DFT results

gaseous NH2Cl | PBE0-D3(BJ) | electric dipole moment: 1.95 D | highest occupied molecular orbital eigenvalue, ε$_{HOMO}$: -7.53 eV | calculated energy difference between the LUMO and the HOMO: 6.61 eV | zero-point vibrational energy (ZPVE): 69.8 kJ mol⁻¹ | standard-state entropy at 298 K: 240 J/(mol K) | harmonic IR peak position of the most intense band: 1061 cm⁻¹
gaseous GeCl(OMe), name: chloro(methoxo)germanium | ωB97M-V without VV10//ωB97X-D3(BJ) | μ: 1.26 D
isolated system of one neutral silver atom and one neutral barium atom, lowest electronic state found, positive if the Ba end is positive | scalar-relativistic r2SCAN | electric dipole moment μ(r = 2.4 Å): 2.60 D | electric dipole moment μ(r = 2.6 Å): 2.97 D
gaseous [YI3]2 | PBE0-D3(BJ) | electric dipole moment: 3.35 D | highest occupied molecular orbital eigenvalue, ε$_{HOMO}$: -7.27 eV | calculated energy difference between the LUMO and the HOMO: 4.08 eV | zero-point vibrational energy (ZPVE): 10.8 kJ mol⁻¹ | standard-state entropy at 298 K: 599 J/(mol K) | harmonic IR peak position of the most intense band: 207 cm⁻¹
gaseous BMe(OEt), name: ethoxo(methyl)boron | ωB97M-V without VV10//ωB97X-D3(BJ) | μ: 1.18 D
gaseous ZnCl2, from the crystal with space group I-42d, 2 formula units per primitive cell | rev-vdW-DF2 | dipole moment μ: 0.00 D | harmonic frequency of the softest vibrational mode: 107 cm⁻¹
isolated system of one neutral titanium atom and one neutral iridium atom, lowest electronic state found, positive if the Ir end is positive | scalar-relativistic r2SCAN | electric dipole moment μ(r = 0.7 Å): -3.18 D | electric dipole moment μ(r = 0.8 Å): -2.70 D | electric dipole moment μ(r = 0.9 Å): -2.94 D | electric dipole moment μ(r = 1 Å): -3.41 D | electric dipole moment μ(r = 1.1 Å): -3.77 D | electric dipole moment μ(r = 1.2 Å): -3.88 D
isolated system of one neutral germanium atom and one neutral tantalum atom, lowest electronic state found, positive if the Ta end is positive | scalar-relativistic r2SCAN | electric dipole moment μ(r = 0.8 Å): 4.51 D | electric dipole moment μ(r = 0.9 Å): 4.29 D | electric dipole moment μ(r = 1 Å): 1.82 D | electric dipole moment μ(r = 1.1 Å): 2.00 D | electric dipole moment μ(r = 1.2 Å): 2.12 D | electric dipole moment μ(r = 1.3 Å): 2.11 D
isolated system of one neutral germanium atom and one neutral iridium atom, lowest electronic state found, positive if the Ir end is positive | scalar-relativistic r2SCAN | electric dipole moment μ(r = 0.35 Å): -1.54 D | electric dipole moment μ(r = 0.4 Å): -1.22 D | electric dipole moment μ(r = 0.45 Å): -2.65 D | electric dipole moment μ(r = 0.5 Å): -3.40 D | electric dipole moment μ(r = 0.6 Å): -3.06 D | electric dipole moment μ(r = 0.7 Å): -2.45 D
gaseous Rh(MeCp)(C4H6), name: (butadiene)(methylcyclopentadienyl)rhodium | ωB97M-V without VV10//ωB97X-D3(BJ) | μ: 0.93 D
gaseous W(OEt)5 | PBE0-D3(BJ) | electric dipole moment: 1.22 D | highest occupied molecular orbital eigenvalue, ε$_{HOMO}$: -4.63 eV | calculated energy difference between the LUMO and the HOMO: 3.37 eV | zero-point vibrational energy (ZPVE): 925.8 kJ mol⁻¹ | standard-state entropy at 298 K: 679 J/(mol K) | harmonic IR peak position of the most intense band: 1089 cm⁻¹
gaseous AlEtCl2 | PBE0-D3(BJ) | electric dipole moment: 2.18 D | highest occupied molecular orbital eigenvalue, ε$_{HOMO}$: -8.32 eV | calculated energy difference between the LUMO and the HOMO: 7.40 eV | zero-point vibrational energy (ZPVE): 178.4 kJ mol⁻¹ | standard-state entropy at 298 K: 367 J/(mol K) | harmonic IR peak position of the most intense band: 591 cm⁻¹
gaseous Sn(SH)3, name: tris(sulfanyl)tin | ωB97M-V without VV10//ωB97X-D3(BJ) | μ: 2.09 D
gaseous Sn(CH2tBu)Cl3 | PBE0-D3(BJ) | electric dipole moment: 4.38 D | highest occupied molecular orbital eigenvalue, ε$_{HOMO}$: -8.56 eV | calculated energy difference between the LUMO and the HOMO: 6.65 eV | zero-point vibrational energy (ZPVE): 402.3 kJ mol⁻¹ | standard-state entropy at 298 K: 492 J/(mol K) | harmonic IR peak position of the most intense band: 377 cm⁻¹
gaseous WCl4(NMe2)2 | PBE0-D3(BJ) | electric dipole moment: 0.04 D | highest occupied molecular orbital eigenvalue, ε$_{HOMO}$: -7.29 eV | calculated energy difference between the LUMO and the HOMO: 3.52 eV | zero-point vibrational energy (ZPVE): 446.7 kJ mol⁻¹ | standard-state entropy at 298 K: 561 J/(mol K) | harmonic IR peak position of the most intense band: 333 cm⁻¹
an isolated pair of neutral H and Bi atoms, lowest electronic state found, positive if the Bi end is positive | scalar-relativistic r2SCAN | electric dipole moment μ(r = 1.3 Å): -0.55 D | electric dipole moment μ(r = 1.4 Å): -0.31 D | electric dipole moment μ(r = 1.5 Å): -0.06 D
isolated system of one neutral fluorine atom and one neutral vanadium atom, lowest electronic state found, positive if the V end is positive | scalar-relativistic r2SCAN | electric dipole moment μ(r = 0.9 Å): -3.38 D | electric dipole moment μ(r = 1 Å): -3.22 D | electric dipole moment μ(r = 1.1 Å): -2.58 D | electric dipole moment μ(r = 1.2 Å): -1.83 D | electric dipole moment μ(r = 1.3 Å): -0.54 D | electric dipole moment μ(r = 1.4 Å): 0.28 D
gaseous Ir(MeCp)(cod), name: (1,5-cyclooctadiene)(methylcyclopentadienyl)iridium | ωB97M-V without VV10//ωB97X-D3(BJ) | μ: 1.37 D
gaseous HfF4(OMe2), name: (dimethyl ether)tetrafluorohafnium | ωB97M-V without VV10//ωB97X-D3(BJ) | μ: 5.63 D
gaseous Rh(NH2)2, name: diamidorhodium | ωB97M-V without VV10//ωB97X-D3(BJ) | μ: 1.42 D
gaseous MoH(OSi(OSiH3)3)F4 | ωB97X-D3(BJ) | dipole moment μ: 2.87 D
gaseous LuCl, name: lutetium monochloride | ωB97M-V without VV10//ωB97X-D3(BJ) | μ: 2.73 D
gaseous ScCl2(NHMe), name: dichloro(methylamido)scandium | ωB97M-V without VV10//ωB97X-D3(BJ) | μ: 3.01 D
an isolated pair of neutral S and Pb atoms, lowest electronic state found, positive if the Pb end is positive | scalar-relativistic r2SCAN | electric dipole moment μ(r = 0.7 Å): 1.31 D | electric dipole moment μ(r = 0.8 Å): 2.78 D | electric dipole moment μ(r = 0.9 Å): 2.28 D | electric dipole moment μ(r = 1 Å): 1.43 D | electric dipole moment μ(r = 1.1 Å): 0.70 D | electric dipole moment μ(r = 1.2 Å): 0.16 D
gaseous Rh(C7H9O2)3 (C7H9O2 has SMILES CC(=O)C1=C([O-])CCC1), from the crystal with space group P21/c, 4 formula units per primitive cell, hypothetical packing copied from the Al analogue | rev-vdW-DF2 | dipole moment μ: 0.25 D | Rh-O bond length (avg.): 2.008 Å
an isolated pair of neutral Na and P atoms, lowest electronic state found, positive if the P end is positive | scalar-relativistic r2SCAN | electric dipole moment μ(r = 2.4 Å): -6.80 D
gaseous Si(CF3)3, name: tris(trifluoromethyl)silicon | ωB97M-V without VV10//ωB97X-D3(BJ) | μ: 1.72 D
gaseous NHMe, name: methylaminyl radical | ωB97M-V without VV10//ωB97X-D3(BJ) | μ: 1.99 D
isolated system of one neutral chlorine atom and one neutral tantalum atom, lowest electronic state found, positive if the Ta end is positive | scalar-relativistic r2SCAN | electric dipole moment μ(r = 1.3 Å): -0.03 D | electric dipole moment μ(r = 1.4 Å): 0.26 D | electric dipole moment μ(r = 1.5 Å): 0.35 D | electric dipole moment μ(r = 1.6 Å): 0.35 D | electric dipole moment μ(r = 1.8 Å): 0.34 D | electric dipole moment μ(r = 2 Å): 1.25 D
gaseous AlH2(NEt2) | PBE0-D3(BJ) | electric dipole moment: 1.15 D | highest occupied molecular orbital eigenvalue, ε$_{HOMO}$: -6.45 eV | calculated energy difference between the LUMO and the HOMO: 5.61 eV | zero-point vibrational energy (ZPVE): 401.5 kJ mol⁻¹ | standard-state entropy at 298 K: 375 J/(mol K) | harmonic IR peak position of the most intense band: 1924 cm⁻¹
gaseous Zn(C2H5)2 | ωB97X-D3(BJ) | dipole moment μ: 0.13 D
gaseous Ru(C14H24OSi2)(CO)3 (C14H24OSi2 has SMILES C[Si](C)(C)C1=C2CCCC2=C([Si](C)(C)C)C1=O), from the crystal with space group P212121, 4 formula units per primitive cell | rev-vdW-DF2 | dipole moment μ: 4.32 D | Ru-C bond length (avg.): 2.155 Å